Simulation summary

Ca$_2$RuPt$_3$Ge$_4$ (space group P$\bar{4}$m2, no. 115)
functional: r2SCAN
mean atomic volume: 18.4 Å3/atom

CdZnO2 (space group Pc)
functional: HSE06
calculated bandgap energy: 1.38 eV

Cs2TeS (space group Pnma)
functional: r2SCAN+rVV10
5p-projected electron count per Cs site in the occupied bands: 6.0
cesium 5p band centre (filled states only, valence band top at zero): -8.58 eV
5s-projected electron count per Te site in the occupied bands: 1.9
tellurium 5s band centre (filled states only, valence band top at zero): -9.84 eV
5p-projected electron count per Te site in the occupied bands: 4.6
tellurium 5p band centre (filled states only, valence band top at zero): -1.37 eV

Ti$_4$Nb$_3$ (space group I4/mmm, no. 139)
functional: r2SCAN
total magnetic moment per atom: 0.00 μ_B/atom

Sc$_2$Ru$_2$In (space group Immm, no. 71)
functional: r2SCAN
spectral extent of optical hyperbolicity: 0.00 eV
mean interband ε″ (800–2500 nm): 31

ZnBeCr$_4$S$_8$ (space group F$\bar{4}$3m, no. 216)
functional: r2SCAN
formation energy: -1.08 eV per atom

V$_5$Ni$_4$P$_4$ (space group I4/m, no. 87)
functional: r2SCAN
ε″ (interband, 3 eV): 16
ε″ (interband, 5 eV): 8.6

K$_3$SrMg$_2$Cl$_9$ (space group P$\bar{3}$m1, no. 164)
functional: r2SCAN+SOC
band gap E$_g$ including spin-orbit coupling (r2SCAN): 5.50 eV